{"formula": "Sn2CO6", "sg": "C222", "xc": "GGA-PBE", "cell volume per atom [Å3/atom]": 16.7}